Simulation summary

Within r2SCAN, a (001)-oriented AsB2Ta4V surface (space group I4/mcm, no. 140) is found to have an E_vac − EF of 4.39 eV.